## MnFeP2 (space group Pmn2_1), sheared by +6.75% between the [001] and [100] axes
PET-OMat-S (machine-learned potential) results
elastic strain energy: 22.66 meV per atom
shear component of the stress tensor: 9.691 GPa

## Zn2SiO4 (space group I-42d), +1.5% biaxial strain in the (001) plane, other dimensions held
PET-OMat-S (machine-learned potential) results
elastic strain energy: 4.670 meV per atom
mean in-plane stress (negative in compression): 4.115 GPa

## RbAu (space group Pm-3m), biaxial ε_∥ = +1.5%, (001) plane
RPBE results
elastic strain energy: 1.104 meV per atom
mean in-plane stress (negative in compression): 0.297 GPa

## B1 LiH, sheared by +5.4% between the [110] and [001] axes
MACE-MPA-0 (machine-learned potential) results
elastic strain energy: 3.652 meV per atom
shear component of the stress tensor: 2.737 GPa

## In5AlP6 (space group Pm), biaxial ε_∥ = +1%, (001) plane
SevenNet-0 (machine-learned potential) results
elastic strain energy: 1.762 meV per atom
mean in-plane stress (negative in compression): 1.099 GPa

## Fe2PtNi5 (space group Pmmm), -3.6% biaxial strain in the (100) plane, other dimensions held
PBEsol results
remark: doubtful
elastic strain energy: 52.55 meV per atom

## CaGa2P2 (space group P6_3/mmc), biaxial ε_∥ = +2.4%, (0001) plane
revPBE results
elastic strain energy: 10.41 meV per atom
mean in-plane stress (negative in compression): 3.050 GPa

## GaAlAsSb (space group R3m), -2% biaxial strain in the (0001) plane
PBE+D3(BJ) results
elastic strain energy: 8.635 meV per atom
mean in-plane stress (negative in compression): -2.730 GPa

## Si8CGe7 (space group Amm2), uniaxial strain ∥ [100]: +2%
GFN1-xTB (tight binding) results
elastic strain energy: 2.829 meV per atom
σ_uniaxial (tensile > 0): 2.084 GPa

## ZrTiN2I2 (space group Pmm2), uniaxial strain ∥ [100]: -2.4%
optB88-vdW results
elastic strain energy: 6.266 meV per atom
σ_uniaxial (tensile > 0): -3.652 GPa

## W3MoO12 (space group Pmmm), uniaxial strain ∥ [100]: -1%
PBE results
elastic strain energy: 2.724 meV per atom
σ_uniaxial (tensile > 0): -6.123 GPa

## Co3NiSi4 (space group P2_1), biaxial ε_∥ = +4.5%, (100) plane
PBE results
elastic strain energy: 43.92 meV per atom
mean in-plane stress (negative in compression): 13.23 GPa

## Mo3InTe3 (space group P63/m), +3% biaxial strain in the (0001) plane
r²SCAN results
elastic strain energy: 7.327 meV per atom
mean in-plane stress (negative in compression): 1.385 GPa

## Mo2S3Se (space group P3m1), uniaxial strain ∥ [11-20]: +2.4%
GFN1-xTB (tight binding) results
remark: doubtful: it relaxed to a cell whose proportions differ from the given one's by over 8%
elastic strain energy: 4.124 meV per atom
σ_uniaxial (tensile > 0): 2.904 GPa

## Ag, +3.6% uniaxial deformation along [110], cell otherwise fixed
SCC-DFTB (tight binding) results
elastic strain energy: 10.29 meV per atom
σ_uniaxial (tensile > 0): 4.610 GPa

## ScInAl2O6 (space group R3), +2% biaxial strain in the (10-10) plane, other dimensions held
SevenNet-0 (machine-learned potential) results
elastic strain energy: 9.291 meV per atom
mean in-plane stress (negative in compression): 6.930 GPa

## HgZn3S4 (space group Pm), biaxial ε_∥ = +2%, (010) plane
PET-OMAD-S (machine-learned potential) results
elastic strain energy: 6.191 meV per atom
mean in-plane stress (negative in compression): 2.388 GPa

## ceria (CeO2) (space group Fm-3m), -2% uniaxial strain along [110]
PET-OMat-S (machine-learned potential) results
elastic strain energy: 2.762 meV per atom
σ_uniaxial (tensile > 0): -3.295 GPa

## Ca2TiSiO6 (space group Fm-3m), +4.5% biaxial strain in the (001) plane, other dimensions held
r²SCAN results
elastic strain energy: 57.68 meV per atom
mean in-plane stress (negative in compression): 17.95 GPa

## BN (space group P63/mmc), +1% biaxial strain in the (0001) plane, other dimensions held
rVV10 results
elastic strain energy: 5.844 meV per atom
mean in-plane stress (negative in compression): 9.988 GPa

## Bi4TeSe3 (space group R-3m), +2% biaxial strain in the (0001) plane, other dimensions held
PET-MAD-S 1.6 (machine-learned potential) results
elastic strain energy: 9.990 meV per atom
mean in-plane stress (negative in compression): 2.617 GPa

## ilmenite NaSbO3, biaxial ε_∥ = +2.4%, (0001) plane
PBE results
elastic strain energy: 12.29 meV per atom
mean in-plane stress (negative in compression): 6.082 GPa

## LaFe2AsN (space group Cmcm), biaxial ε_∥ = +2%, (100) plane
MACE-MPA-0 (machine-learned potential) results
elastic strain energy: 4.220 meV per atom
mean in-plane stress (negative in compression): 2.200 GPa

## WMoS3Te (space group P3m1), biaxial ε_∥ = +3%, (0001) plane
PBE+D3(BJ) results
elastic strain energy: 23.53 meV per atom
mean in-plane stress (negative in compression): 6.579 GPa